| compound | system | theory | remark | energy relative to the polar Pca21 phase [meV per formula unit] |
|---|---|---|---|---|
| antipolar Pbca phase of HfO$_{2}$ with Be substituted on 6.25% of the cation sites and 3.12% of the O sites vacant for charge compensation | relaxed lattice parameters and positions (zero stress), one Hf$_{30}$Be$_{2}$O$_{62}$ SQS, no configurational averaging | DFT-PBEsol | not checked against measurements | -1.4 |